First-principles data

bare TiN(100), reaction Ru(tmm)(CO)3 → Ru(tmm)(CO)2* + CO* (Ru(tmm)(CO)3 = tricarbonyl(trimethylenemethane)ruthenium) at a full inhibitor layer of octylphosphonic acid (bound by OctPO3H2 → PC8H18O3* + ½ H2; 5.0 per nm²), less one molecule per cell,, 1.78 nm² cell, gas at 10 Pa; transition-state theory on r2SCAN+rVV10 (remark: not checked against measurements; from a constrained structure, not a true saddle; with estimated vibrations); log10 of the reaction probability per collision (250 °C) -35.0